Simulation summary

According to HSE, HfZn2 (space group P-3m1) has a calculated electronic band gap of 0.00 eV. Experimentally, HfZn2 (cubic Laves, MgCu2 type, Fd-3m) has a band gap of 0 eV (a metal, no gap).